Simulation summary

crystal	system	method	remark	result
N$_{2}$O(ads) → N$_{2}$(ads) + O(ads) on Mo(110) at a CH$_{2}$CHCHCH$_{2}$ precoverage of 1.8 nm⁻²	periodic surface cell of 1.12 square nanometres	harmonic transition-state theory on optB88-vdW//rev-vdW-DF2	the same calculation in rev-vdW-DF2 missed its lab check on clean surfaces' barriers; the layer rearranges into a higher form than its reference, and a lower one may exist; an adsorbed state may be short-lived; it may split as it lands; the layer has a lower arrangement that the search missed; no saddle, as the path falls straight to the products	log10(k$_{1}$/s⁻¹), forward step, T = 200 °C 13.0; log10(k$_{1}$/s⁻¹), forward step, T = 300 °C 13.1; log10(k$_{1}$/s⁻¹), forward step, T = 400 °C 13.1
reaction Ir(CH2CHCHCH2)(Cp)* + O* → Ir(CH2CHCCH2)(Cp)* + OH* on Ir(111) precovered with 7.4 O per nm²	periodic surface cell of 1.61 square nanometres	harmonic transition-state theory on optB88-vdW//rev-vdW-DF2	the same calculation in rev-vdW-DF2 missed its lab check on clean surfaces' barriers; the barrier may be too high, as the path starts above the reactants' lowest state; a lower path, on which other bonds change too, may exist; may be too fast, as any rise to the separated fragments isn't counted	log10(k$_{f}$/s⁻¹) at 200 °C, per site at unit coverages -2.0; log10(k$_{f}$/s⁻¹) at 300 °C, per site at unit coverages 0.8; log10(k$_{f}$/s⁻¹) at 400 °C, per site at unit coverages 2.8
the reaction Ni(iPr-amd)2* → Ni(CH3CH(CH3)NC(CH3)NC(CH3)CH3)(iPr-amd)* + H* on Al/Ni-terminated NiAl(110) precovered with 1.8 CH3CH(CH2)CH3 per nm²	1.64 nm² cell, iPr-amd: N,N'-diisopropylacetamidinate	harmonic transition-state theory on RPBE//rev-vdW-DF2	may be too fast, as any rise to the separated fragments isn't counted; the reactant is unbound in this method, so this means little	log10(k$_{1}$/s⁻¹), forward step, T = 200 °C 4.7; log10(k$_{1}$/s⁻¹), forward step, T = 300 °C 6.3; log10(k$_{1}$/s⁻¹), forward step, T = 400 °C 7.5
(CH3)2NNH2(a) → N(CH3)2(a) + NH2(a) on Rh(111) precovered with 9.9 × 10¹⁴ CO/cm²	A = 1.01 nm²	harmonic transition-state theory on rev-vdW-DF2	this method missed its lab check on clean surfaces' barriers; the surface itself rearranges; the layer rearranges into a higher form than its reference, and a lower one may exist; the saddle is mainly another motion than the bond's breaking; may be too fast, as any rise to the separated fragments isn't counted	log10(k$_{1}$/s⁻¹), forward step, T = 200 °C -2.7; log10(k$_{1}$/s⁻¹), forward step, T = 300 °C 0.3; log10(k$_{1}$/s⁻¹), forward step, T = 400 °C 2.4
the reaction RuCl4* → RuCl3* + Cl* on Ru/Si-terminated CsCl-type RuSi(110) precovered with 4.1 N(CH3)2 per nm²	0.97 nm² cell	harmonic transition-state theory on RPBE//rev-vdW-DF2	the surface itself rearranges; the layer rearranges into a higher form than its reference, and a lower one may exist; an adsorbed state may be short-lived; the saddle has no imaginary mode on a rigid slab; may be too fast, as any rise to the separated fragments isn't counted; the reactant is unbound in this method, so this means little	log10(k$_{1}$/s⁻¹), forward step, T = 200 °C 13.0; log10(k$_{1}$/s⁻¹), forward step, T = 300 °C 13.1; log10(k$_{1}$/s⁻¹), forward step, T = 400 °C 13.1
decomposition of chemisorbed or physisorbed SiHI to surface-bound SiI and H on Co/Si-terminated CoSi$_{2}$(110)	-	harmonic transition-state theory on r2SCAN+rVV10//rev-vdW-DF2	the same calculation in rev-vdW-DF2 missed its lab check on barriers	log10(k$_{1}$/s⁻¹), forward step, T = 200 °C 11.2; log10(k$_{1}$/s⁻¹), forward step, T = 300 °C 11.5; log10(k$_{1}$/s⁻¹), forward step, T = 400 °C 11.7; log10 of the backward rate constant in site⁻¹ s⁻¹ at 300 °C and unit coverages 6.3
the reaction RuH* + H* → Ru* + H2* on Al/Ru-terminated RuAl(110)	-	harmonic transition-state theory on optB88-vdW//rev-vdW-DF2	the same calculation in rev-vdW-DF2 missed its lab check on barriers; the path's real top is probably higher; only an estimate, as no saddle converged	log10(k$_{f}$/s⁻¹) at 200 °C, per site at unit coverages 2.6; log10(k$_{f}$/s⁻¹) at 300 °C, per site at unit coverages 4.4; log10(k$_{f}$/s⁻¹) at 400 °C, per site at unit coverages 5.7; log10 of the backward rate constant in site⁻¹ s⁻¹ at 300 °C and unit coverages 5.7
reaction Cu(CH3)* + H* → Cu* + CH4* on Al/Cu-terminated θ-CuAl2(101)	-	harmonic transition-state theory on r2SCAN+rVV10//rev-vdW-DF2	the same calculation in rev-vdW-DF2 missed its lab check on barriers	log10(k$_{f}$/s⁻¹) at 200 °C, per site at unit coverages -1.0; log10(k$_{f}$/s⁻¹) at 300 °C, per site at unit coverages 1.6; log10(k$_{f}$/s⁻¹) at 400 °C, per site at unit coverages 3.4; log10 of the backward rate constant in site⁻¹ s⁻¹ at 300 °C and unit coverages -1.4
Ni(CH$_{2}$CHCH$_{2}$)$_{2}$* → Ni(CH$_{2}$CHCH$_{2}$)(CH$_{2}$CCH$_{2}$)* + H* step on Ni-terminated δ-Ni$_{2}$Si(100), indexed with b < a < c, at an I precoverage of 4.8 nm⁻²	periodic surface cell of 1.05 square nanometres	harmonic transition-state theory on r2SCAN+rVV10//rev-vdW-DF2	the same calculation in rev-vdW-DF2 missed its lab check on clean surfaces' barriers; close to its periodic image, so may depend on the cell's size; the barrier may be too high, as the path starts above the reactants' lowest state; the layer rearranges into a higher form than its reference, and a lower one may exist; may be too fast, as any rise to the separated fragments isn't counted	log10(k$_{1}$/s⁻¹), forward step, T = 200 °C -1.6; log10(k$_{1}$/s⁻¹), forward step, T = 300 °C 0.9; log10(k$_{1}$/s⁻¹), forward step, T = 400 °C 2.6
the reaction AlH2(N(CH3)2)* → AlH(N(CH3)2)* + H* on Al-terminated D023-ZrAl3(110)	-	harmonic transition-state theory on rev-vdW-DF2	this method missed its lab check on barriers	log10(k$_{1}$/s⁻¹), forward step, T = 200 °C 11.0; log10(k$_{1}$/s⁻¹), forward step, T = 300 °C 11.4; log10(k$_{1}$/s⁻¹), forward step, T = 400 °C 11.8; log10 of the backward rate constant in site⁻¹ s⁻¹ at 300 °C and unit coverages 11.9; log10 of the fraction of gas-phase collisions with the surface that lead to reaction at 300 °C 0.0
SiCl$_{2}$(CH$_{3}$)$_{2}$* dissociation into SiCl$_{2}$CH$_{3}$* and CH$_{3}$* on Cu(111)	-	harmonic transition-state theory on optB88-vdW//rev-vdW-DF2	the same calculation in rev-vdW-DF2 missed its lab check on barriers	log10(k$_{1}$/s⁻¹), forward step, T = 200 °C -13.6; log10(k$_{1}$/s⁻¹), forward step, T = 300 °C -8.9; log10(k$_{1}$/s⁻¹), forward step, T = 400 °C -5.6; log10 of the backward rate constant in site⁻¹ s⁻¹ at 300 °C and unit coverages -3.7; log10 of the fraction of gas-phase collisions with the surface that lead to reaction at 300 °C -20.5
conversion of surface-bound Al(CH$_{3}$)$_{3}$F and PtF$_{5}$ into surface-bound Al(CH$_{3}$)$_{2}$F and Pt(CH$_{3}$)F$_{5}$ on Pt(111)	-	harmonic transition-state theory on RPBE//rev-vdW-DF2	a bond is so stretched that an adsorbate may be little more than its pieces; a lower minimum lies just before the saddle; only an estimate, as no saddle converged	log10(k$_{f}$/s⁻¹) at 200 °C, per site at unit coverages 3.6; log10(k$_{f}$/s⁻¹) at 300 °C, per site at unit coverages 5.1; log10(k$_{f}$/s⁻¹) at 400 °C, per site at unit coverages 6.2